Simulation summary

We ran r2SCAN+rVV10 with HSE06 band edges on MgCl2 (0001) (P-3m1) grown on HfS3 (001) (P21/m) and found that its VBO (MgCl2 relative to HfS3) is -2.37 eV and its CBO (MgCl2 relative to HfS3) is 2.69 eV.
When the 2D heterostructure WSi2N4/PbI2 is calculated with r2SCAN+rVV10 with HSE06 band edges (remark: this method failed a lab check: barrier for holes), the VBO (PbI2 relative to WSi2N4) is -1.11 eV.
When AgLaOS (001) (P4/nmm) grown on GaAs (100) (F-43m) is calculated with r2SCAN+rVV10 with HSE06 band edges, the VBO (AgLaOS relative to GaAs) is -0.885 eV and the CBO (AgLaOS relative to GaAs) is 0.203 eV.
When BaCu2O2 (001) (I41/amd) grown on BaMgF4 (010) (Cmc21) is calculated with r2SCAN+rVV10 with HSE06 band edges, the VBO (BaCu2O2 relative to BaMgF4) is 5.18 eV and the CBO (BaCu2O2 relative to BaMgF4) is -1.70 eV.
When Imma Zn2SnO4(100) [spinel (110)] on P-3m1 BaMg2P2(10-11) is calculated with r2SCAN+rVV10, the work of separation (WoS) is 1.49 J/m2, the shortest nearest-neighbour distance across the interface is 1.93 Å and the interfacial dipole shift is 1.21 eV.
We ran r2SCAN+rVV10 with HSE06 band edges on an Au (111) (Fm-3m)/ZnS (110) (F-43m) stack, fit 2 (remark: this method failed a lab check: a barrier's change between two metals on one substrate) and found that its n-type barrier height is 1.75 eV and its p-type barrier height is 1.65 eV. In experiments on Au on ZnS, the Schottky barrier for electrons is 2 eV (298 K, vacuum-cleaved surface, photoresponse).
We ran PBEsol on CsCl-type RuGa (partner: MgO(001), face: (1 0 0)) and found that its work of adhesion to the (001) surface of MgO using the PBEsol functional is 2.09 J/m2 and its W_ad/W_coh with MgO(001) (PBEsol) is 0.40.
We ran r2SCAN+rVV10 with HSE06 band edges on NaMgAs (001) (P4/nmm) grown on CuGaS2 (110) (I-42d) and found that its VBO (NaMgAs relative to CuGaS2) is 1.32 eV and its CBO (NaMgAs relative to CuGaS2) is 0.892 eV.
We ran r2SCAN+rVV10 on an YSi2 (11-20) (P6/mmm)/Cu2ZnSiS4 (010) (Pmn21) junction (remark: this method failed a lab check: work of separation) and found that its work of separation (WoS) is 0.743 J/m2.
We ran r2SCAN+rVV10 with HSE06 band edges on C2/m CuAl(001) on R-3m RbLaO2(0001) (remark: this method failed a lab check: a barrier's change between two metals on one substrate) and found that its n-type barrier height is 4.05 eV and its p-type barrier height is 0.700 eV.
We ran r2SCAN+rVV10 on a ZrSi2 (021) (Cmcm)/SrCuAs (11-20) (P63/mmc) junction, fit 3 and found that its shortest nearest-neighbour distance across the interface is 2.22 Å and its interfacial dipole shift is 1.87 eV.
When ML WSSe (S side down) supported on Pd (110) is calculated with r2SCAN+rVV10 with HSE06 band edges (remark: this method failed a lab check: a barrier's change between two contacts, against spectra), the n-type barrier height is 0.892 eV and the p-type barrier height is 1.04 eV.
We ran r2SCAN+rVV10 with HSE06 band edges on PbS (100) (Fm-3m) grown on LaCuOSe (100) (P4/nmm) and found that its VBO (PbS relative to LaCuOSe) is 0.416 eV and its CBO (PbS relative to LaCuOSe) is -1.76 eV.
We ran r2SCAN+rVV10 on a CaZrO3 (010) (Pnma)/CuGaS2 (101) (I-42d) junction and found that its work of separation (WoS) is 0.851 J/m2, its shortest nearest-neighbour distance across the interface is 1.83 Å and its interfacial dipole shift is -0.598 eV.
When Y3Mo on amorphous SiO2 is calculated with r2SCAN with HSE06 band edges (remark: a learned potential made the glass; doubtful), the p-type barrier height is 6.17 eV.
When P4/mbm Mo3B2(110) on P63/mmc Cr2AlC(10-10) is calculated with r2SCAN+rVV10, the work of separation (WoS) is 3.13 J/m2, the shortest nearest-neighbour distance across the interface is 2.22 Å and the junction contact potential is 0.452 eV.
When a SiC (110) (F-43m)/Bi2Te2S (0001) (R-3m) junction is calculated with r2SCAN+rVV10, the work of separation (WoS) is 0.545 J/m2, the shortest nearest-neighbour distance across the interface is 2.13 Å and the interfacial dipole shift is 0.944 eV.
We ran r2SCAN+rVV10 on an Al2O3 (0001) (R-3c)/PbS (111) (Fm-3m) junction and found that its work of separation (WoS) is 0.929 J/m2, its shortest nearest-neighbour distance across the interface is 2.28 Å and its interfacial dipole shift is 0.0124 eV.
We ran r2SCAN+rVV10 with HSE06 band edges on the 2D heterostructure BN/W0.75Mo0.25S2 (remark: this method failed a lab check: barrier for holes) and found that its VBO (W0.75Mo0.25S2 relative to BN) is 0.732 eV.
When Pnma GeS(100) on Fm-3m PbS(111) is calculated with r2SCAN+rVV10, the work of separation (WoS) is 0.321 J/m2, the shortest nearest-neighbour distance across the interface is 3.38 Å and the interfacial dipole shift is -0.0226 eV.
We ran r2SCAN+rVV10 with HSE06 band edges on K2SiF6 (111) (Fm-3m) grown on Si (110) (Fd-3m), fit 2 and found that its VBO (K2SiF6 relative to Si) is -4.45 eV and its CBO (K2SiF6 relative to Si) is 4.64 eV.
We ran HSE06 with spin-orbit coupling where it matters, at 300 K on MgGeAs2 in I-42d and found that its HSE06 hole DOS mass is 0.31 m₀.
When a film of amorphous Al0.7Sc0.3O1.5 on GaN is calculated with dielectric-dependent PBE0 (remark: a learned potential made the glass), the theoretical band gap of the dielectric is 6.78 eV.
When I4/mmm KrF2(101) on R-3m KNdS2(10-14) is calculated with r2SCAN+rVV10, the work of separation (WoS) is 3.20 J/m2, the shortest nearest-neighbour distance across the interface is 2.14 Å and the interfacial dipole shift is 2.63 eV.